DFT results

Compound, Space group, System, experiment, Functional, Remark, Result
rhombohedral Zn3CdMgO5, "R3m, No. 160", +3% equibiaxial strain in (10-10), -, GGA-PBE, -, lattice constant a 3.272 Å; lattice constant c 42.59 Å; density 5.062 g/cm³; mean distance to the nearest neighbour 2.035 Å; shortest distance from Cd to its first shell of neighbours 2.197 Å; longest distance from Cd to its first shell of neighbours 2.270 Å
orthorhombic TaSiCSn, "Pmm2, No. 25", -, -, PET-OMat-S (machine-learned potential), -, volume 17.1 Å³ per atom
tetragonal Ge2Si, "I-4m2, No. 119", +2% equibiaxial strain in (110), -, rev-vdW-DF2, -, volume 23.3 Å³ per atom
Sc2PbSnO6, R-3, -, -, rSCAN, -, calculated band gap 3.74 eV
pyrite-type RuS2, Pa-3, -, "density = 6 g/cm³ (laurite, pyrite type), a = 5.6 Å (pyrite, 298 K, X-ray diffraction)", GGA-PBEsol, -, density 6.306 g/cm³; mean distance to the nearest neighbour 2.245 Å; lattice constant a 5.583 Å; mean distance from the Ru site to its 6 nearest neighbours 2.336 Å
Hf2S2SeTe, -, sheet, -, GGA-PBE, doubtful, electron affinity 5.10 eV
rhombohedral Ni3VCu4O8, "R-3m, No. 166", -, -, r²SCAN, -, largest spin moment on one atom 1.550 μB
hexagonal TaWS2Se2, "P-6m2, No. 187", -, -, PBE+D3(BJ), -, energy of formation -0.84 eV per atom
trigonal NiCo2Ir, "P3m1, No. 156", -, -, r²SCAN, -, net moment 1.27 μB per atom
monoclinic Ge3TiO8, "P2/m, No. 10", in the unit cell of Ge3HfO8, -, GGA-PBEsol, -, hole mass (harmonic mean over directions) 1.505 m_e
Ge9Si7, Cm, -, -, GFN1-xTB (tight binding), -, volume 23.3 Å³ per atom
ordered W0.75Mo0.25Se2, -, "sheet, in the unit cell of W3MoS8", -, HSE06@PBE, -, ionization potential 5.17 eV
trigonal ordered GeS1.75Se0.25, "P3m1, No. 156", -, -, PBE+D3(BJ), -, density 4.170 g/cm³; mean distance to the nearest neighbour 2.429 Å; lattice constant a 3.431 Å; lattice constant c 23.19 Å; mean distance from the Ge site to its 6 nearest neighbours 2.434 Å
monoclinic Pd3PtSr2As4, "Cm, No. 8", -2.4% equibiaxial strain in (001), -, GGA-PBE, -, calculated band gap 0.00 eV
rhombohedral AlYO3, "R-3c, No. 167", -, -, MACE-MPA-0 (machine-learned potential), -, energy relative to the I4/mcm structure -23.11 meV/atom
monoclinic InCu2ScO4, "C2/m, No. 12", -, -, LDA, -, calculated smallest direct gap 1.193 eV